Calculated properties

Crystal  Space group  Method  Result
Fe13 Si3  Amm2  r2SCAN  resistivity times mean free path along worst axis 18.4 ×10⁻¹⁶ Ω m²; spin polarisation of current 78 %
Co1 Y2 Zr1  Pnma  r2SCAN  resistivity times mean free path along worst axis 27.4 ×10⁻¹⁶ Ω m²; spin polarisation of current 1 %
Hf2 Ta1 Zn6  P6/mmm  r2SCAN  resistivity times mean free path along worst axis 18.9 ×10⁻¹⁶ Ω m²
ordered Hf0.5Ti0.5Au  P4mm  r2SCAN  resistivity times mean free path along worst axis 25.0 ×10⁻¹⁶ Ω m²
Ga2 Zn1 Zr2  C2/m  r2SCAN  resistivity times mean free path along worst axis 23.7 ×10⁻¹⁶ Ω m²
Cu1 Pt3 Rh1  P21/m  r2SCAN  resistivity times mean free path along worst axis 16.5 ×10⁻¹⁶ Ω m²; spin polarisation of current -14 %
Pt5 Sc1  Cmmm  r2SCAN  resistivity times mean free path along worst axis 12.8 ×10⁻¹⁶ Ω m²
Ca3 Pt1 Zn3  C2/m  r2SCAN  resistivity times mean free path along worst axis 29.1 ×10⁻¹⁶ Ω m²
BaCePt2As2  P-3m1  r2SCAN  resistivity times mean free path along worst axis 296 ×10⁻¹⁶ Ω m²; spin polarisation of current -32 %
Ag6 In1 La2  P-3m1  r2SCAN  resistivity times mean free path along worst axis 19.2 ×10⁻¹⁶ Ω m²
As1 O2 Pu2  P-3m1  r2SCAN  resistivity times mean free path along worst axis 79.8 ×10⁻¹⁶ Ω m²
Ca6 Rh1 Sb2  P-62m  r2SCAN+rVV10  resistivity times mean free path along worst axis 169 ×10⁻¹⁶ Ω m²; spin polarisation of current -31 %